{"compound": "a-SiO2", "system": "one N2 molecule, at one cell's bottleneck, in a ring of 9 Si and 9 O atoms, centred 2.23 Å from the nearest atom of the undisturbed glass, closest contact N to O 2.60 Å, at the transition state", "method": "r²SCAN+rVV10", "remark": "a learned potential made the glass", "Bader charge of the molecule [e]": -0.01, "bond length in the molecule [Å]": 1.112, "largest displacement of an atom of the glass [Å]": 0.37, "strain energy of the glass [eV]": 0.40}
{"compound": "amorphous SiOC (9 at.% C, no H, modeled as Si42C10O64)", "system": "one triplet O2 molecule, at one cell's bottleneck, in a ring of 7 Si and 7 O atoms, centred 2.36 Å from the nearest atom of the undisturbed glass, closest contact O to O 2.48 Å, at the transition state", "method": "r²SCAN+rVV10", "remark": "the glass is a bond-switching model; the search can miss sites where the gas takes an electron or reacts", "Bader charge of the molecule [e]": -0.04, "share of the free molecule's spin that stays on it": 0.98, "bond length in the molecule [Å]": 1.225, "largest displacement of an atom of the glass [Å]": 0.20, "strain energy of the glass [eV]": 0.17}
{"compound": "P2O5-SiO2 glass with an atomic ratio Si:P of 8:1 (model composition Si32P4O74)", "system": "one NH3 molecule, at one cell's bottleneck, in a ring of 8 Si and 8 O atoms, centred 1.89 Å from the nearest atom of the undisturbed glass, closest contact H to O 1.95 Å, at the transition state", "method": "r²SCAN+rVV10", "remark": "the glass is a bond-switching model; a lower path may be missing", "Bader charge of the molecule [e]": 0.04, "longest bond length in the molecule [Å]": 1.021, "largest displacement of an atom of the glass [Å]": 0.80, "strain energy of the glass [eV]": 1.11}